Simulation summary

| formula | symmetry | theory | magnetic moment [Bohr magnetons per atom] |
|---|---|---|---|
| VCl₂F | Fddd, #70 | DFT-r2SCAN | 0.0 |
| ZrO₂ (zirconium oxide) | Fd3̄m, #227 | DFT-PBE | 0.0 |